Calculations on a neutral Sc-on-Pt antisite in BaSc2Pt2 in I4/mmm (25-atom cell) with optB86b-vdW yield a mean density of states in a window of roughly ±0.4 eV centred on EF of 0.957 states/eV per atom. Calculations on Sn substituting for Sb (3-fold site) in BaSb3 in C2/m (1 in 24) with HSE06 yield a mean density of states in a window of roughly ±0.4 eV centred on EF of 0.118 states/eV per atom. Calculations on Nb substituting for Ta in Ta2Pd9Te in P4/mmm (1 in 4) with r2SCAN yield a mean density of states in a window of roughly ±0.4 eV centred on EF of 0.458 states/eV per atom. With HSE06, we obtain for a Nb_{Ti} center in TiPd2Zn in I4/mmm, #139 (1 of 8 replaced) (remark: doubtful: the average over energy may be far from the value at the Fermi level itself, and can even change the other way) a mean density of states in a window of roughly ±0.4 eV centred on EF of 0.394 states/eV per atom. Calculations on SrMg6Zn4 in P-6m2, #187 with PBEsol+D3(BJ) yield a mean density of states in a window of roughly ±0.4 eV centred on EF of 0.381 states/eV per atom. Calculations on a neutral Al_{Mo} center in TiNbMoAl5 in P4/mmm, #123 (32 atoms/cell) with LDA yield a mean density of states in a window of roughly ±0.4 eV centred on EF of 0.537 states/eV per atom. With LDA, we obtain for a neutral V_{Pd} center in Pd2Ge in I4/mmm, #139 (24 atoms/cell) a mean density of states in a window of roughly ±0.4 eV centred on EF of 0.398 states/eV per atom. With LDA, we obtain for MnPtNi2 in I-4m2, #119 a mean density of states in a window of roughly ±0.4 eV centred on EF of 1.274 states/eV per atom and a maximum local spin moment of 2.988 μ_B. With PBEsol, we obtain for P substituting for Si (site 1 of 5) in Ge8Si5C3 in Cm (1 in 15) a mean density of states in a window of roughly ±0.4 eV centred on EF of 0.202 states/eV per atom. With TM, we obtain for a neutral H interstitial in V4C3 in Cmmm (28-atom cell) a mean density of states in a window of roughly ±0.4 eV centred on EF of 0.568 states/eV per atom. With r2SCAN, we obtain for HfCuSn in P31m a mean density of states in a window of roughly ±0.4 eV centred on EF of 0.408 states/eV per atom. With r2SCAN, we obtain for Sr substituting for Y in YAl6 in P4/nbm (1 in 4) a mean density of states in a window of roughly ±0.4 eV centred on EF of 0.275 states/eV per atom.